Computed values

We ran harmonic transition-state theory on rev-vdW-DF2 on CHCHCHCO* → CCHCHCO* + H* on Ru(0001) (remark: this method missed its lab check on barriers) and found that its log10 k_fwd (s⁻¹) at 200 °C is 11.4, its log10 k_fwd (s⁻¹) at 300 °C is 11.7, its log10 k_fwd (s⁻¹) at 400 °C is 12.0 and its log10 of the reverse rate constant in s⁻¹ at 300 °C, per site at unit coverages is 7.8.
We ran harmonic transition-state theory on rev-vdW-DF2 on CH3CHCH* → CH3CCH* + H* on Rh(211) (remark: this method missed its lab check on barriers) and found that its log10 k_fwd (s⁻¹) at 200 °C is 10.4, its log10 k_fwd (s⁻¹) at 300 °C is 10.8, its log10 k_fwd (s⁻¹) at 400 °C is 11.1 and its log10 of the reverse rate constant in s⁻¹ at 300 °C, per site at unit coverages is 5.4.
We ran harmonic transition-state theory on RPBE//rev-vdW-DF2 on the CHC + O → C2 + OH reaction with all species adsorbed on Mo(321) and found that its lg(k_f/s⁻¹) at 200 °C, site-normalised, unit coverages is -2.2, its lg(k_f/s⁻¹) at 300 °C, site-normalised, unit coverages is 0.4, its lg(k_f/s⁻¹) at 400 °C, site-normalised, unit coverages is 2.3 and its log10 of the reverse rate constant in s⁻¹ at 300 °C, per site at unit coverages is 3.6.